crystal & symmetry & case & theory & isotropic ¹⁷O hyperfine coupling a [MHz] & axial ¹⁷O hyperfine coupling b (A∥ = a + 2b) [MHz] & quadrupole coupling eQVzz/h of ¹⁷O [MHz] & net spin on the atom (in its Voronoi cell) [electrons] \\
\hline
alpha-quartz SiO₂ & No. 154 & Pt_{Si} defect, charge 0, spin 1, about C2 symmetry, nucleus: O with 2 Si at 1.61 to 1.62 Å, 4.22 Å from the atom with the most spin, mean of 2 alike & PBEsol on HSE06 geometries & -0.23 & -1.94 & -4.52 & 0.022 \\